Computed values

When orthorhombic CdZnO<sub>2</sub> in Pmn2<sub>1</sub> is calculated with r2SCAN (remark: without LO-TO splitting), the highest-frequency Γ mode without LO–TO splitting is 536 cm-1.
When monoclinic Ba<sub>3</sub>Si<sub>2</sub>P<sub>4</sub> in C2/c is calculated with r²SCAN+rVV10 (remark: without LO-TO splitting), the highest-frequency Γ mode without LO–TO splitting is 472 cm-1.
We ran r2SCAN on monoclinic BaAgCrSe<sub>3</sub> in P2<sub>1</sub>/m (remark: without LO-TO splitting) and found that its highest-frequency Γ mode without LO–TO splitting is 248 cm-1.
When monoclinic FeTaTe<sub>3</sub> in P2<sub>1</sub>/m is calculated with r²SCAN+rVV10 (remark: without LO-TO splitting), the highest-frequency Γ mode without LO–TO splitting is 269 cm-1.
When CoTi2Se4 in C2/m is calculated with r2SCAN (remark: has imaginary modes; without LO-TO splitting), the highest-frequency Γ mode without LO–TO splitting is 309 cm-1.
We ran r2SCAN on CaBi2O5 in Pbca (remark: without LO-TO splitting) and found that its highest-frequency Γ mode without LO–TO splitting is 631 cm-1.
When orthorhombic dipotassium pentasulfide in P2<sub>1</sub>2<sub>1</sub>2<sub>1</sub> is calculated with r²SCAN+rVV10 (remark: without LO-TO splitting), the highest-frequency Γ mode without LO–TO splitting is 501 cm-1.
When rhombohedral calcium metastannate in R-3c is calculated with r2SCAN (remark: has imaginary modes; without LO-TO splitting), the highest-frequency Γ mode without LO–TO splitting is 758 cm-1.
When hexagonal magnesium selenide in P6<sub>3</sub>/m is calculated with r²SCAN+rVV10 (remark: without LO-TO splitting), the highest-frequency Γ mode without LO–TO splitting is 353 cm-1.
We ran r2SCAN on monoclinic CaVOS<sub>2</sub> in C2/m (remark: without LO-TO splitting) and found that its highest-frequency Γ mode without LO–TO splitting is 694 cm-1.
We ran r²SCAN+rVV10 on monoclinic RuBi<sub>4</sub>Br<sub>2</sub> in C2/m (remark: without LO-TO splitting) and found that its highest-frequency Γ mode without LO–TO splitting is 278 cm-1.
We ran r²SCAN+rVV10 on Sr2P2Se6 in R-3 (remark: has imaginary modes; without LO-TO splitting) and found that its highest-frequency Γ mode without LO–TO splitting is 497 cm-1.
We ran r2SCAN on rhombohedral BaPtF in R-3m (remark: without LO-TO splitting) and found that its highest-frequency Γ mode without LO–TO splitting is 242 cm-1.
We ran r²SCAN+rVV10 on C8H4K2O4 in P21/c (remark: without LO-TO splitting) and found that its highest-frequency Γ mode without LO–TO splitting is 3183 cm-1.
We ran r2SCAN on triclinic SrRh<sub>2</sub>(P<sub>2</sub>O<sub>7</sub>)<sub>2</sub> in P-1 (remark: without LO-TO splitting) and found that its highest-frequency Γ mode without LO–TO splitting is 1214 cm-1.
We ran r²SCAN+rVV10 on orthorhombic ZnSnSbAs in I2<sub>1</sub>2<sub>1</sub>2<sub>1</sub> (remark: without LO-TO splitting) and found that its highest-frequency Γ mode without LO–TO splitting is 222 cm-1.